DFT results

* VN [P-6m2], Zn migration by the vacancy mechanism, on V's site, paired with a vacancy of V: optB86b-vdW on r2SCAN geometries (remark: the same calculation in r2SCAN missed its lab check; a structure wasn't relaxed in its final electronic state) activation energy for diffusion with a frozen-in vacancy concentration 2.15 eV
* Nb4N3 [I4/mmm], Sc migration by the vacancy mechanism, on Nb's site, paired with a vacancy of Nb: RPBE on r2SCAN geometries (remark: the same calculation in r2SCAN missed its lab check) activation energy for diffusion with a frozen-in vacancy concentration 3.35 eV
* ruthenium monosilicide [Pm-3m, no. 221], vacancy-assisted Ge migration, on Ru's site, paired with a vacancy of Ru: PBEsol on r2SCAN geometries (remark: the same calculation in r2SCAN missed its lab check; may not be converged with the cell's size; an upper bound) activation energy for diffusion with a frozen-in vacancy concentration 2.89 eV
* molybdenum monocarbide [P-6m2, no. 187], vacancy-assisted Na migration, on Mo's site, paired with a vacancy of Mo: RPBE on r2SCAN geometries (remark: the same calculation in r2SCAN missed its lab check) activation energy for diffusion with a frozen-in vacancy concentration 2.31 eV
* Nb2N [P-31m], Hf migration by the vacancy mechanism, on Nb's site, paired with a vacancy of Nb: PBEsol on r2SCAN geometries (remark: the same calculation in r2SCAN missed its lab check) activation energy for diffusion with a frozen-in vacancy concentration 3.19 eV
* iridium monosilicide [Pnma, no. 62], vacancy-assisted La migration, on Si's site, paired with a vacancy of Si, axes b < a < c: optB86b-vdW on r2SCAN geometries (remark: the same calculation in r2SCAN missed its lab check; may not be converged with the cell's size; an upper bound) activation energy for diffusion with a frozen-in vacancy concentration -0.35 eV
* zirconium carbide [Fm-3m, no. 225], vacancy-assisted Ge migration, on C's site, paired with a vacancy of C: RPBE on r2SCAN geometries (remark: the same calculation in r2SCAN missed its lab check) activation energy for diffusion with a frozen-in vacancy concentration 2.62 eV
* pentatitanium trisilicide [P6₃/mcm, no. 193], vacancy-assisted Ca migration, on Ti's site, paired with a vacancy of Ti: PBEsol on r2SCAN geometries (remark: the same calculation in r2SCAN missed its lab check; an upper bound) activation energy for diffusion with a frozen-in vacancy concentration 2.67 eV
* rhodium aluminide [Pm-3m, no. 221], vacancy-assisted Au migration, on Al's site, paired with a vacancy of Al: RPBE on r2SCAN geometries (remark: the same calculation in r2SCAN missed its lab check) activation energy for diffusion with a frozen-in vacancy concentration 2.44 eV
* niobium diboride [P6/mmm, no. 191], vacancy-assisted Zn migration, on Nb's site, paired with a vacancy of Nb: DFT (r2SCAN) (remark: this method missed its lab check; the ideal crystal is unstable in this method; an upper bound) activation energy for diffusion with a frozen-in vacancy concentration 5.17 eV
* Ti2CN [I41/amd], Sb migration by the vacancy mechanism, an ordered alloy, on Ti's site, paired with a vacancy of Ti: DFT (r2SCAN) (remark: this method missed its lab check) activation energy for diffusion with a frozen-in vacancy concentration 3.99 eV
* iridium oxide [P4₂/mnm, no. 136], vacancy-assisted Sc migration, on Ir's site, paired with a vacancy of Ir: DFT (r2SCAN) (remark: this method missed its lab check) activation energy for diffusion with a frozen-in vacancy concentration 4.81 eV